diffusion of zirconium along the Σ3 (111)[1-10] symmetrical tilt grain boundary in face-centered cubic copper
functional: RPBE
remark: the same calculation in r2SCAN missed its lab check
E_segr vs the solute in its ground-state site in bulk Cu (<0 = bound): 0.03 eV